| Formula | Case | Method | Remark | ε(+2/+1) − E_VBM, a-La₂O₃ [eV] |
|---|---|---|---|---|
| V_O near the a-La₂O₃/a-HfO₂ interface | a-HfO₂ side of interface 1, d = 0.5 Å | HSE06 | one site in one model; a lower structure may be missing; this method missed its lab check | 3.57 |